Calculated properties

BaMgSnAs2 (Cmc21) by DFT-HSE06 → theoretical band gap 0.00 eV
Nb5Mo4Fe(101) slab (No. 123), 9.3 Å thick film by DFT-r2SCAN (remark: doubtful) → work function 3.48 eV